Simulation summary

MACE-MPA-0 (machine-learned potential) gives a neutral Ti vacancy defect (Vac(Ti)) in NaTiO2 (R3m, #160) (supercell size: 28 atoms, reference: pure elements) a formation energy E_f of 1.01 eV.

DFT-PBEsol predicts that a neutral O vacancy defect (Vac(O)) (site 2 of 2) in ScGaAl2O6 (R3, #146) (supercell size: 40 atoms, reference: pure elements) has a formation energy E_f of 5.74 eV.

DFT (LDA) gives a neutral O vacancy in a sheet of SnO (36-atom cell, O-rich) a formation energy E_f of 4.22 eV.

AM05 predicts that a neutral Si vacancy (site 5 of 7) in GeSi7 (Pm) (32-atom cell, Ge-rich) (remark: doubtful: it includes the strain energy of another functional's geometry) has a formation energy E_f of 3.59 eV.